DFT results

Q: What does r²SCAN give for Rh3SmSi2 [P6/mmm]?
A: The 400–700 nm absorption cross section per volume of a sphere in water in the small-particle limit is 21 μm²/μm³ and the 700–1350 nm absorption cross section per volume of a sphere in water in the small-particle limit is 3.7 μm²/μm³.

Q: What does r²SCAN give for Ag$_7$Cu$_2$ [I4/mmm]?
A: The real permittivity ε′ at 633 nm is -16 and the imaginary dielectric function ε$_2$(633 nm) is 2.5.

Task: estimate the r²SCAN result for AuHfSc$_2$N [P4/mmm].
Answer: ΔH$_f$ -1.2 eV atom⁻¹

Task: estimate the r2SCAN+rVV10 shifted to the HSE06 gap result for Al$_5$AgSe$_8$ [P$\bar{4}$2m].
Answer: calculated onset–gap separation (E$_{onset}$ − E$_{gap}$) 0.43 eV, threshold energy for direct absorption of 10 per micrometer 4.17 eV, direct contribution to the absorption coefficient at 589 nm 0.00 per μm and ideal solar conversion efficiency of a 0.5 micron thick PV cell without phonon-assisted absorption 7.4 %